Simulation summary

Calculations on Ir2Fe2LaAs12 [C2/m, monoclinic] with PBE yield an average distance from Fe to its 6 nearest neighbors of 2.371 Å.
With PBE, we obtain for FeTaO4 (iron(III) tantalate) [C2/m, monoclinic] an average distance from Fe to its 6 nearest neighbors of 2.072 Å.